Simulation summary

[r²SCAN] a-InGaZnO (In:Ga:Zn = 4:1:1), 12 Ga atoms, pristine, quenched model 5 (remark: such values missed their lab check; a learned potential made the glass): ⁷¹Ga C_Q magnitude averaged over all sites = 14.1 MHz, average absolute ⁷¹Ga NQCC (C_Q) across the 7 sites bonded to 4 O atoms = 14.1 MHz, average absolute ⁷¹Ga NQCC (C_Q) across the 5 sites bonded to 5 O atoms = 14.2 MHz